DFT results

MnAuO3 in P21/m, neutral O vacancy (next to 1 Au and 2 Mn), 30-atom cell, from the pure elements / HSE (remark: not the ground state; doubtful: it includes the strain energy of another functional's geometry) / defect formation energy: 2.63 eV